Calculated properties

We ran r2SCAN on a Zn atom (bonded to 4 O; 3.61 Å from the defect) at an O vacancy holding one H (charge +1; as H on metal; the missing O was bonded to 1 Ga and 3 Zn; nearest metals Ga at 1.9 Å, Zn at 2.0 Å, Zn at 2.5 Å, Zn at 2.6 Å and Zn at 3.5 Å) in amorphous gallium zinc oxide with an atomic Ga:Zn ratio of 1:2 (remark: not checked against measurements; a learned potential made the glass; without the cell's charged background, about 0.2 eV higher per unit of positive charge; with the core hole its sign may differ) and found that its Zn 1s binding energy shift without final-state effects, relative to the Zn average in the defect-free film is 0.20 eV and its initial-state ΔBE(Zn 1s) vs. the same atom without the defect is -0.07 eV.
We ran r2SCAN on a Zn atom (bonded to 4 O; 3.45 Å from the defect) at interstitial H (charge -1; as H on metal; nearest metals Zn at 1.6 Å, In at 1.9 Å, Ga at 3.4 Å, Zn at 3.5 Å and Zn at 3.5 Å) in amorphous In-Ga-Zn oxide (In:Ga:Zn = 2:1:2) (remark: not checked against measurements; a learned potential made the glass; usually not the lowest form at this charge; without the cell's charged background, about 0.2 eV higher per unit of positive charge; with the core hole its sign may differ) and found that its Zn 1s binding energy shift without final-state effects, relative to the Zn average in the defect-free film is 0.23 eV and its initial-state ΔBE(Zn 1s) vs. the same atom without the defect is -0.11 eV.
When a Zn atom (bonded to 4 O; 3.39 Å from the defect) at an O vacancy with one H 2.9 Å away (charge -1; as H on metal; the missing O was bonded to 1 Ga and 3 Zn; the metals nearest to the vacant site are Zn at 1.7 Å, Ga at 1.7 Å, Zn at 1.7 Å, Zn at 2.6 Å and Zn at 2.9 Å) in amorphous In-Ga-Zn oxide (In:Ga:Zn = 1:3:6) is calculated with r2SCAN (remark: not checked against measurements; a learned potential made the glass; metals trap two of the electrons, and in HSE06 such forms are almost never as stable as charge +1; without the cell's charged background, about 0.2 eV higher per unit of positive charge; with the core hole its sign may differ), the Zn 1s binding energy shift without final-state effects, relative to the Zn average in the defect-free film is 0.02 eV and the initial-state ΔBE(Zn 1s) vs. the same atom without the defect is -0.01 eV.
When a Zn atom (bonded to 5 O; 2.90 Å from the defect) at interstitial H (charge +1; as a hydroxyl; nearest metals Zn at 2.6 Å, In at 2.6 Å, In at 2.7 Å, Zn at 2.9 Å and Ga at 3.2 Å) in amorphous InGaZnO4 generated with a cooling rate of 270 K/ps is calculated with r2SCAN (remark: not checked against measurements; a learned potential made the glass; includes a lasting rearrangement of the glass; without the cell's charged background, about 0.2 eV higher per unit of positive charge; with the core hole its sign may differ), the Zn 1s binding energy shift without final-state effects, relative to the Zn average in the defect-free film is -0.03 eV and the initial-state ΔBE(Zn 1s) vs. the same atom without the defect is 0.10 eV.
When a Zn atom (bonded to 4 O; 3.23 Å from the defect) at an O vacancy holding one H (charge +1; as H on metal; the missing O was bonded to 3 In and 1 Zn; nearest metals In at 2.1 Å, Zn at 2.4 Å, In at 2.6 Å, In at 2.7 Å and In at 3.0 Å) in amorphous indium zinc oxide with an atomic In:Zn ratio of 2:1 is calculated with r2SCAN (remark: not checked against measurements; a learned potential made the glass; includes a lasting rearrangement of the glass; without the cell's charged background, about 0.2 eV higher per unit of positive charge; with the core hole its sign may differ), the Zn 1s binding energy shift without final-state effects, relative to the Zn average in the defect-free film is 0.28 eV and the initial-state ΔBE(Zn 1s) vs. the same atom without the defect is 0.20 eV.
We ran r2SCAN on a Zn atom (bonded to 4 O; 3.86 Å from the defect) at an O vacancy (charge +2; the missing O was bonded to 2 In and 2 Zn; nearest metals Zn at 2.2 Å, In at 2.2 Å, Zn at 2.6 Å, In at 2.6 Å and Ga at 3.3 Å) in amorphous oxide with a metal composition of In:Ga:Zn = 5:1:6 (remark: not checked against measurements; a learned potential made the glass; without the cell's charged background, about 0.2 eV higher per unit of positive charge; with the core hole its sign may differ) and found that its Zn 1s binding energy shift without final-state effects, relative to the Zn average in the defect-free film is 0.15 eV and its initial-state ΔBE(Zn 1s) vs. the same atom without the defect is 0.02 eV.
We ran r2SCAN on a Zn atom (bonded to 4 O; 3.07 Å from the defect) at interstitial H (charge -1; as a hydroxyl; nearest metals Ga at 2.2 Å, Ga at 2.5 Å, Zn at 2.6 Å, Zn at 2.6 Å and Zn at 2.9 Å) in amorphous gallium zinc oxide with an atomic Ga:Zn ratio of 1:5 (remark: not checked against measurements; a learned potential made the glass; it may ionize in a larger cell; metals trap two of the electrons, and in HSE06 such forms are almost never as stable as charge +1; without the cell's charged background, about 0.2 eV higher per unit of positive charge; with the core hole its sign may differ) and found that its Zn 1s binding energy shift without final-state effects, relative to the Zn average in the defect-free film is 0.35 eV and its initial-state ΔBE(Zn 1s) vs. the same atom without the defect is 0.08 eV.
When a Zn atom (neighbours O at 1.95, 2.02 and 2.03 Å; H at 1.75 Å; nearest metal In at 2.93 Å; 1.74 Å from the defect) at an O vacancy holding one H (charge -1; as H on metal; the missing O was bonded to 1 In and 3 Zn; nearest metals Zn at 1.7 Å, Zn at 1.9 Å, In at 2.0 Å, Zn at 2.1 Å and Zn at 3.3 Å) in amorphous oxide with a metal composition of In:Ga:Zn = 3:1:2 is calculated with r2SCAN (remark: not checked against measurements; a learned potential made the glass; it may ionize in a larger cell; metals trap two of the electrons, and in HSE06 such forms are almost never as stable as charge +1; without the cell's charged background, about 0.2 eV higher per unit of positive charge; with the core hole its sign may differ), the Zn 1s binding energy shift without final-state effects, relative to the Zn average in the defect-free film is 0.70 eV and the initial-state ΔBE(Zn 1s) vs. the same atom without the defect is 0.78 eV.
We ran r2SCAN on a Zn atom (neighbours O at 1.98, 2.01, 2.06, 2.08 and 2.16 Å; nearest metal Zn at 2.99 Å) in amorphous oxide with a metal composition of In:Ga:Zn = 1:2:1 (quenched structure 5, no defects) (remark: not checked against measurements; a learned potential made the glass) and found that its Zn 1s binding energy shift without final-state effects, relative to the Zn average in the defect-free film is -0.42 eV.
We ran r2SCAN on a Zn atom (bonded to 4 O; 3.23 Å from the defect) at an O vacancy with one H 2.4 Å away (charge -1; as H on metal; the missing O was bonded to 1 Ga and 2 Zn; the metals nearest to the vacant site are Ga at 1.4 Å, Zn at 1.6 Å, Zn at 1.7 Å, Ga at 3.3 Å and Ga at 3.4 Å) in amorphous gallium zinc oxide with an atomic Ga:Zn ratio of 1:1 (remark: not checked against measurements; a learned potential made the glass; metals trap two of the electrons; without the cell's charged background, about 0.2 eV higher per unit of positive charge; with the core hole its sign may differ) and found that its Zn 1s binding energy shift without final-state effects, relative to the Zn average in the defect-free film is -0.28 eV and its initial-state ΔBE(Zn 1s) vs. the same atom without the defect is -0.48 eV.
We ran r2SCAN on a Zn atom (bonded to 4 O; 3.21 Å from the defect) at interstitial H (charge -1; as a hydroxyl; nearest metals Zn at 2.5 Å, Zn at 2.5 Å, Zn at 2.6 Å, Zn at 2.7 Å and In at 2.9 Å) in amorphous indium zinc oxide with an atomic In:Zn ratio of 1:5 (remark: not checked against measurements; a learned potential made the glass; it may ionize in a larger cell; metals trap two of the electrons, and in HSE06 such forms are almost never as stable as charge +1; includes a lasting rearrangement of the glass; without the cell's charged background, about 0.2 eV higher per unit of positive charge; with the core hole its sign may differ) and found that its Zn 1s binding energy shift without final-state effects, relative to the Zn average in the defect-free film is -0.14 eV and its initial-state ΔBE(Zn 1s) vs. the same atom without the defect is -0.04 eV.
When a Zn atom (bonded to 5 O; 3.05 Å from the defect) at interstitial H (charge -1; as a hydroxyl; nearest metals Zn at 2.4 Å, In at 2.6 Å, In at 2.7 Å, Ga at 2.9 Å and Zn at 2.9 Å) in amorphous oxide with a metal composition of In:Ga:Zn = 1:1:2 is calculated with r2SCAN (remark: not checked against measurements; a learned potential made the glass; it may ionize in a larger cell; metals trap two of the electrons, and in HSE06 such forms are almost never as stable as charge +1; includes a lasting rearrangement of the glass; without the cell's charged background, about 0.2 eV higher per unit of positive charge; with the core hole its sign may differ), the Zn 1s binding energy shift without final-state effects, relative to the Zn average in the defect-free film is 0.27 eV and the initial-state ΔBE(Zn 1s) vs. the same atom without the defect is 0.13 eV.
We ran r2SCAN on a Zn atom (bonded to 4 O and 1 H; to 4 O without the defect; 1.74 Å from the defect) at an O vacancy with two H 4.1 and 4.2 Å away (charge 0; as two H on metals; the missing O was bonded to 4 In; the metals nearest to the vacant site are In at 2.3 Å, In at 2.6 Å, In at 2.6 Å, In at 2.8 Å and Zn at 3.0 Å) in amorphous indium zinc oxide with an atomic In:Zn ratio of 1:2 (remark: not checked against measurements; a learned potential made the glass; with the core hole its sign may differ) and found that its Zn 1s binding energy shift without final-state effects, relative to the Zn average in the defect-free film is 0.34 eV and its initial-state ΔBE(Zn 1s) vs. the same atom without the defect is -0.12 eV.
When a Zn atom (bonded to 4 O; 3.92 Å from the defect) at interstitial H (charge -1; as H on metal; nearest metals In at 1.9 Å, Ga at 1.9 Å, Zn at 2.0 Å, Ga at 3.1 Å and Ga at 3.3 Å) in amorphous oxide with a metal composition of In:Ga:Zn = 1:3:2 is calculated with r2SCAN (remark: not checked against measurements; a learned potential made the glass; usually not the lowest form at this charge; without the cell's charged background, about 0.2 eV higher per unit of positive charge; with the core hole its sign may differ), the Zn 1s binding energy shift without final-state effects, relative to the Zn average in the defect-free film is -0.14 eV and the initial-state ΔBE(Zn 1s) vs. the same atom without the defect is 0.09 eV.
We ran r2SCAN on a Zn atom (with a share of the trapped electrons; neighbours O at 1.89, 2.02 and 2.09 Å; nearest metal In at 2.63 Å; 2.06 Å from the defect) at an O vacancy with one H 2.0 Å away (charge -1; as H on metal; the missing O was bonded to 1 In and 3 Zn; the metals nearest to the vacant site are In at 1.6 Å, Zn at 1.9 Å, Zn at 2.1 Å, Zn at 2.6 Å and Zn at 3.3 Å) in amorphous indium zinc oxide with an atomic In:Zn ratio of 1:1 (remark: not checked against measurements; a learned potential made the glass; it may ionize in a larger cell; metals trap two of the electrons, and in HSE06 such forms are almost never as stable as charge +1; without the cell's charged background, about 0.2 eV higher per unit of positive charge; with the core hole its sign may differ) and found that its Zn 1s binding energy shift without final-state effects, relative to the Zn average in the defect-free film is 0.47 eV and its initial-state ΔBE(Zn 1s) vs. the same atom without the defect is 0.41 eV.
We ran r2SCAN on a Zn atom (neighbours O at 1.88, 1.92, 2.12 and 2.16 Å; nearest metal Ga at 3.04 Å; 2.79 Å from the defect) at interstitial H (charge +1; as a hydroxyl; nearest metals In at 2.5 Å, Zn at 2.5 Å, Zn at 2.8 Å, In at 2.9 Å and In at 3.0 Å) in amorphous oxide with a metal composition of In:Ga:Zn = 3:2:1 (remark: not checked against measurements; a learned potential made the glass; without the cell's charged background, about 0.2 eV higher per unit of positive charge; with the core hole its sign may differ) and found that its Zn 1s binding energy shift without final-state effects, relative to the Zn average in the defect-free film is 0.53 eV and its initial-state ΔBE(Zn 1s) vs. the same atom without the defect is 0.34 eV.
When a Zn atom (bonded to 4 O; 3.07 Å from the defect) at interstitial H (charge +1; as a hydroxyl; nearest metals Zn at 2.3 Å, Ga at 2.5 Å, Ga at 2.6 Å, In at 2.6 Å and In at 2.9 Å) in amorphous In-Ga-Zn oxide (In:Ga:Zn = 2:1:3) is calculated with r2SCAN (remark: not checked against measurements; a learned potential made the glass; without the cell's charged background, about 0.2 eV higher per unit of positive charge; with the core hole its sign may differ), the Zn 1s binding energy shift without final-state effects, relative to the Zn average in the defect-free film is 0.17 eV and the initial-state ΔBE(Zn 1s) vs. the same atom without the defect is 0.17 eV.
When a Zn atom (neighbours O at 1.94, 1.96, 1.99 and 2.01 Å; nearest metal Zn at 3.01 Å) in amorphous Ga-Zn oxide (Ga:Zn = 2:1) (defect-free, quenched sample 4) is calculated with r2SCAN (remark: not checked against measurements; a learned potential made the glass), the Zn 1s binding energy shift without final-state effects, relative to the Zn average in the defect-free film is -0.38 eV.
We ran r2SCAN on a Zn atom (bonded to 4 O; 3.15 Å from the defect) at an O vacancy holding one H (charge -1; as H on metal; the missing O was bonded to 4 In; nearest metals In at 1.7 Å, In at 1.8 Å, In at 2.2 Å, In at 2.4 Å and Zn at 3.2 Å) in amorphous oxide with a metal composition of In:Ga:Zn = 5:1:3 (remark: not checked against measurements; a learned potential made the glass; it may ionize in a larger cell; metals trap two of the electrons, and in HSE06 such forms are almost never as stable as charge +1; without the cell's charged background, about 0.2 eV higher per unit of positive charge; with the core hole its sign may differ) and found that its Zn 1s binding energy shift without final-state effects, relative to the Zn average in the defect-free film is -0.13 eV and its initial-state ΔBE(Zn 1s) vs. the same atom without the defect is 0.00 eV.